Calculated properties

Task: estimate the r2SCAN+U result for RbKV2F6 [P6_3/mmc, No. 194].
Answer: net moment 0.00 μB per atom

Task: estimate the r2SCAN result for Na2Cu2IrO6 [C2/m].
Answer: net moment 0.00 μB per atom

Task: estimate the HSE06 result for Na5CuO2(CO3) [Pmm2, No. 25].
Answer: net moment 0.00 μB per atom

Q: What does r2SCAN+U give for W3Mo2F15 [R-3m, No. 166]?
A: The net moment is 0.00 μB per atom.

Q: What does r2SCAN+U give for Sr7V2O10 [I4/mmm, No. 139]?
A: The net moment is 0.00 μB per atom.

Task: estimate the PBE result for La2SeS2 [Pnma].
Answer: net moment 0.00 μB per atom

Task: estimate the r2SCAN result for BaCrMn3As3 [Cmme, No. 67].
Answer: net moment 0.00 μB per atom

Q: What does r2SCAN+rVV10 give for K2Cd3Te4 [P4_2/mcm, No. 132]?
A: The net moment is 0.00 μB per atom.

Q: What does r2SCAN+U give for La2NiCrO6 [P-1, No. 2]?
A: The net moment is 0.40 μB per atom.

Q: What does r2SCAN+U+rVV10 give for FeNbO4 [C2/m, No. 12]?
A: The net moment is 0.00 μB per atom.

Q: What does r2SCAN+rVV10 give for LaH(CN2) [Cmcm, No. 63]?
A: The net moment is 0.00 μB per atom.

Task: estimate the r2SCAN+U+rVV10 result for Ni2FeO3F [C2/m, No. 12].
Answer: net moment 0.71 μB per atom

Task: estimate the r2SCAN result for ZrRhP [F-43m, No. 216].
Answer: net moment 0.00 μB per atom

Q: What does r2SCAN give for SrPdTl2 [Cmcm, No. 63]?
A: The net moment is 0.00 μB per atom.

Task: estimate the r2SCAN+U result for Ac2MgVO6 [Pmna].
Answer: net moment 0.00 μB per atom

Q: What does r2SCAN+U give for KMn2O3 [Immm] (remark: the magnetic order is undecided)?
A: The net moment is 0.00 μB per atom.

Task: estimate the r2SCAN+rVV10 result for α-ThSi2.
Answer: net moment 0.00 μB per atom

Task: estimate the r2SCAN+rVV10 result for CsNa4Br5 [I4mm, No. 107].
Answer: net moment 0.00 μB per atom

Task: estimate the r2SCANh result for CeCrOsO6 [P312, No. 149].
Answer: net moment 0.00 μB per atom

Q: What does PBE give for La2Te [I4/mmm, No. 139]?
A: The net moment is 0.00 μB per atom.

Task: estimate the r2SCAN+U result for Ho2NiMnO6 [P2_1/c, No. 14] (remark: 4f moments left out).
Answer: net moment 0.50 μB per atom

Q: What does r2SCAN give for Mn2Fe2NiIr3 [P4mm, No. 99]?
A: The net moment is 0.04 μB per atom.

Q: What does r2SCAN+U give for Li6NiCl8 [Fm-3m, No. 225]?
A: The net moment is 0.00 μB per atom.

Task: estimate the r2SCAN+rVV10 result for vacancy-ordered double perovskite Rb2TiBr6.
Answer: net moment 0.00 μB per atom